{"compound": "Cs2ThBr4Cl2", "space_group": "C2/m", "method": "r²SCAN+rVV10", "splitting of the top two valence bands [eV]": 0.20}
{"compound": "BiRbClF3", "space_group": "No. 12", "method": "r2SCAN", "splitting of the top two valence bands [eV]": 0.02}
{"compound": "HgCd2Se3", "space_group": "Cc", "method": "r²SCAN+rVV10", "splitting of the top two valence bands [eV]": 0.00}
{"compound": "Cu2ZrTeSeS", "space_group": "C2/m", "method": "r2SCAN", "splitting of the top two valence bands [eV]": 0.29}
{"compound": "Ga2Ca3N4", "space_group": "No. 15", "method": "r2SCAN", "splitting of the top two valence bands [eV]": 0.19}
{"compound": "antimony(III) sulfate", "space_group": "No. 167", "method": "r2SCAN", "splitting of the top two valence bands [eV]": 0.67}
{"compound": "CsNaPtBi2", "space_group": "Cmcm", "method": "r²SCAN+rVV10", "splitting of the top two valence bands [eV]": 0.26}
{"compound": "NO4SCl", "space_group": "No. 14", "method": "r²SCAN+rVV10", "splitting of the top two valence bands [eV]": 0.00}